Simulation summary

[HISS] alpha-Al2O3 in R-3c, interstitial Cu, net spin 1 μB at charge +2 and 0 μB at charge +1 (remark: such values missed their lab check): Franck–Condon energy EFC in final charge state +2, from the ground-state geometry of initial charge state +1 = 1.56 eV, Huang–Rhys factor on the q = +2 potential energy surface, starting from the q = +1 structure = 20, effective phonon energy ħΩ in charge state +2, along the +2/+1 configuration coordinate = 72 meV, Franck–Condon energy EFC in final charge state +1, from the ground-state geometry of initial charge state +2 = 1.61 eV, Huang–Rhys factor on the q = +1 potential energy surface, starting from the q = +2 structure = 21, effective phonon energy ħΩ in charge state +1, along the +2/+1 configuration coordinate = 71 meV
[DD-r2SCAN] diamond cubic Si in Fd-3m, N on Si's site next to Zn on Si's site, net spin 1 μB at charge 0 and 0 μB at charge -1 (remark: from an extrapolated curve; such values missed their lab check): Franck–Condon energy EFC in final charge state 0, from the ground-state geometry of initial charge state -1 = 0.10 eV, Huang–Rhys factor on the q = 0 potential energy surface, starting from the q = -1 structure = 9.5